crystal & symmetry & functional & calculated band gap [eV] \\
\hline
KVTe$_{2}$ & R-3m, No. 166 & PBE & 0.00 \\